Calculated properties

Calculations on gaseous GeH2(OH2) (name: aquadihydridogermanium) with ωB97M-V//ωB97X-D3(BJ) yield a Ge 4p weight in the hole orbital created by vertical ionization of 58 %, a Ge 4s weight in the hole orbital created by vertical ionization of 21 %, a H 1s weight in the hole orbital created by vertical ionization of 18 % and a hole-orbital RMS radius (vertical ionisation) of 1.6 angstrom.
Calculations on gaseous GeH2Et (name: ethyldihydridogermanium) with ωB97M-V//ωB97X-D3(BJ) yield a Ge 4p weight in the hole orbital created by vertical ionization of 74 %, a Ge 4s weight in the hole orbital created by vertical ionization of 9 %, a H 1s weight in the hole orbital created by vertical ionization of 7 %, a C 2p weight in the hole orbital created by vertical ionization of 7 % and a hole-orbital RMS radius (vertical ionisation) of 1.7 angstrom.